Computed values

HfSiO4 [I41/amd, No. 141], defect pair of an aluminum-on-silicon substitution and a hydrogen interstitial (Al_Si–H_i), charge 0, C1 symmetry, local vibrational mode: the 2nd highest of 4, a bend or wag of H across its bond to O; HSE06 at r2SCAN's lattice (remark: may lie within the host's longitudinal optical band); harm. freq. 1181 1/cm